Simulation summary

compound  system  method  remark  result
a-InZnO (In:Zn = 1:3)  O atom (bonded to 2 In and 2 Zn; 3.26 Å from the defect) at an O vacancy (charge 0; the missing O was bonded to 2 In and 2 Zn; nearest metals In at 1.5 Å, In at 2.0 Å, Zn at 2.5 Å, Zn at 2.9 Å and Zn at 3.0 Å)  LAK on r2SCAN geometries  such values missed their lab check; a learned potential made the glass; includes a lasting rearrangement of the glass  NQCC C_Q for ¹⁷O 2.11 MHz
non-crystalline In–Ga–Zn oxide with [In]:[Ga]:[Zn] = 1:2:1  O atom (bonded to 3 Ga; 2.81 Å from the defect) at an O vacancy holding one H (charge +1; as H on metal; the missing O was bonded to 1 In and 2 Ga; nearest metals Ga at 1.8 Å, Ga at 2.2 Å, In at 3.3 Å, In at 3.4 Å and Ga at 3.5 Å)  LAK on r2SCAN geometries  such values missed their lab check; a learned potential made the glass  NQCC C_Q for ¹⁷O 5.18 MHz
non-crystalline In<sub>2</sub>O<sub>3</sub>  O atom (bonded to 4 In; 3.25 Å from the defect) at an O vacancy holding two H (charge +2; as one H on metal and a hydroxyl; the missing O was bonded to 3 In; nearest metals In at 2.2 Å, In at 2.3 Å, In at 2.4 Å, In at 3.2 Å and In at 3.2 Å)  DFT-r2SCAN  such values missed their lab check; a learned potential made the glass  NQCC C_Q for ¹⁷O -2.95 MHz; EFG asymmetry parameter η 0.62
a-InGaO (In:Ga = 2:1)  O atom (bonded to 4 In; to 4 In and 1 Ga without the defect; 2.70 Å from the defect) at an O vacancy holding one H (charge +1; as H on metal; the missing O was bonded to 1 In and 2 Ga; nearest metals Ga at 1.9 Å, Ga at 2.5 Å, In at 2.6 Å, In at 2.9 Å and Ga at 3.6 Å)  DFT-r2SCAN  such values missed their lab check; a learned potential made the glass  NQCC C_Q for ¹⁷O 2.23 MHz; EFG asymmetry parameter η 0.44
melt-quenched amorphous InGaZnO<sub>4</sub> (quench rate 270 K/ps)  O atom (bonded to 1 In, 2 Ga and 1 Zn; 3.44 Å from the defect) at interstitial H (charge +1; as a hydroxyl; nearest metals Zn at 2.3 Å, Zn at 2.6 Å, In at 2.7 Å, Ga at 2.7 Å and Zn at 2.7 Å)  LAK on r2SCAN geometries  such values missed their lab check; a learned potential made the glass  NQCC C_Q for ¹⁷O 2.95 MHz
a-InGaO (In:Ga = 1:5)  O atom (bonded to 3 Ga; 3.18 Å from the defect) at an O vacancy (charge +2; the missing O was bonded to 3 Ga; nearest metals Ga at 1.6 Å, Ga at 2.4 Å, Ga at 3.1 Å, In at 3.3 Å and Ga at 3.6 Å)  HSE06 on r2SCAN geometries  such values missed their lab check; a learned potential made the glass; includes a lasting rearrangement of the glass  NQCC C_Q for ¹⁷O 5.75 MHz
a-GaZnO (Ga:Zn = 1:1)  O atom (bonded to 1 Ga and 3 Zn; 2.73 Å from the defect) (the lower in coupling of 2 such) at an O vacancy (charge +2; the missing O was bonded to 2 Ga and 2 Zn; nearest metals Ga at 1.8 Å, Ga at 2.0 Å, Zn at 2.1 Å, Zn at 2.6 Å and Zn at 3.4 Å)  HSE06 on r2SCAN geometries  such values missed their lab check; a learned potential made the glass  NQCC C_Q for ¹⁷O -3.91 MHz
a-InGaO (In:Ga = 1:2)  O atom (bonded to 1 In and 2 Ga at 1.82 to 2.14 Å), pristine structure from quench run 4  LAK on r2SCAN geometries  such values missed their lab check; a learned potential made the glass  NQCC C_Q for ¹⁷O 5.49 MHz